Compound & Space group & Functional & Interband part of Im ε(ω) at a photon energy of 0.5 eV & Interband part of Im ε(ω) at a photon energy of 0.75 eV & Interband part of Im ε(ω) at a photon energy of 1 eV & Interband part of Im ε(ω) at a photon energy of 1.25 eV & Interband part of Im ε(ω) at a photon energy of 1.5 eV & Interband part of Im ε(ω) at a photon energy of 2 eV \\
\hline
tetragonal Pt4Ca2Si3As & P-4m2 & DFT (r2SCAN) & 65 & 46 & 37 & 32 & 23 & 13 \\
monoclinic Al2Au3Pd & C2/m & DFT (r2SCAN) & 96 & 65 & 38 & 27 & 19 & 13 \\
tetragonal Rh4TiY2Ge3 & P-4m2 & DFT (r2SCAN) & 52 & 30 & 32 & 26 & 19 & 19 \\
hexagonal RuMnAs & P-62m & DFT (r2SCAN) & 11 & 29 & 23 & 19 & 21 & 20 \\